With r2SCAN+rVV10 shifted to the HSE06 gap, we obtain for NaTlNpS₃ (No. 11) a refractive index at 589 nm (at 21° from c) of 2.76, a refractive index at 589 nm (at 25° from a) of 2.89 and a refractive index at 589 nm (along b) of 3.00.
Calculations on Rb₃La₂NdTe₆ (No. 12) with r2SCAN+rVV10 shifted to the HSE06 gap yield a refractive index at 589 nm (perpendicular to the ab plane) of 2.54, a refractive index at 589 nm (along b) of 2.81 and a refractive index at 589 nm (along a) of 2.81.
With r2SCAN+rVV10 shifted to the HSE06 gap, we obtain for RbKRuBr₆ (No. 5) a refractive index at 589 nm (nearly perpendicular to the ab plane) of 2.08, a refractive index at 589 nm (at 4° from a) of 2.31 and a refractive index at 589 nm (along b) of 2.41.
Calculations on KMo(BO₃)₂ (No. 148) with r2SCAN+U shifted to the HSE06 gap yield a refractive index at 589 nm (across c) of 2.51 and a refractive index at 589 nm (along c) of 1.92.
Calculations on Na₂MgZrTe₄ (No. 10) with r2SCAN+rVV10 shifted to the HSE06 gap yield a refractive index at 589 nm (at 47° from a) of 3.06, a refractive index at 589 nm (along b) of 4.16 and a refractive index at 589 nm (at 29° from c) of 4.36.
With r2SCAN+rVV10 shifted to the HSE06 gap, we obtain for GaI₂Cl (No. 2) a refractive index at 589 nm (at 37° from a) of 1.96, a refractive index at 589 nm (at 55° from a) of 2.02 and a refractive index at 589 nm (at 27° from b) of 2.19.
With r2SCAN+rVV10 shifted to the HSE06 gap, we obtain for RbSb₃Se₅ (No. 62) a refractive index at 589 nm (along a) of 4.42, a refractive index at 589 nm (along b) of 5.35 and a refractive index at 589 nm (along c) of 4.30.
With r2SCAN+rVV10 shifted to the HSE06 gap, we obtain for RbLuSe4 (P4/nbm) a refractive index at 589 nm (across c) of 3.16 and a refractive index at 589 nm (along c) of 2.34.